crystal & symmetry & case & functional & remark & result \\
\hline
MgCd2ZnTe2S2 & Cmm2 & - & DFT (r2SCAN) & doubtful & harmonic average of the effective mass of holes over crystal directions 0.331 m0 \\
YScCr$_2$O$_8$ (100) surface & I$\bar{4}$m2 & film thickness 10.4 Å & DFT (PBEsol) & - & WF 4.96 eV \\
SrMgAu$_5$ (100) surface & I$\bar{4}$m2 & film thickness 3.6 Å & DFT (PBEsol) & doubtful & density of states N(E) averaged over approximately E$_F$ ± 0.2 eV 0.392 states/eV per atom \\
Rb$_4$PtAs$_2$ (11$\bar{2}$0) surface & R$\bar{3}$m & film thickness 5.8 Å & hybrid DFT (HSE06) & doubtful: it includes the strain energy of another functional's geometry & γ$_{surf}$ 0.19 J/m2 \\
MgLaPd$_2$Zn & I$\bar{4}$m2 & - & DFT (r2SCAN) & - & atomic volume 20.2 A^3/atom \\
Mn2O3 & Ia-3 & neutral H interstitial, 40-atom cell & DFT (PBEsol) & - & total magnetic moment per cell 63 μB; maximum local spin moment 3.437 μB \\
Ba$_2$PtSi & Amm2 & germanium-for-silicon substitution (Ge$_{\mathrm{Si}}$), 1 of 8 replaced & mBEEF & doubtful: it includes the strain energy of another functional's geometry & energy of substitution -0.27 eV \\
Cs3Cl2Br & P-3m1 & (10-10) surface, 8.6 Å film & DFT (PBEsol) & - & EA 1.63 eV \\
Ag$_4$SnSe$_5$ & I4/m & neutral silver on the tin site (Ag$_{\mathrm{Sn}}$), 40-site supercell, all Δμ = 0 relative to the elemental phases & DFT (r2SCAN) & - & formation enthalpy 1.27 eV \\
Nb$_{10}$Ga$_3$Sn$_3$ & P1 & neutral niobium monovacancy (V$_{\mathrm{Nb}}$) (site 5 of 6), supercell of 32 atoms & r2SCAN+SOC & - & density of states N(E) averaged over approximately E$_F$ ± 0.4 eV 0.582 states/eV per atom \\
CuIn & I4/m & neutral helium interstitial (He$_{\mathrm{i}}$), supercell of 24 atoms & DFT (PBEsol) & - & density of states N(E) averaged over approximately E$_F$ ± 0.4 eV 0.353 states/eV per atom \\
Cs$_2$RbMnO$_4$ (100) surface & Imm2 & film thickness 12.5 Å & HISS & - & net magnetization 0.25 μB/atom \\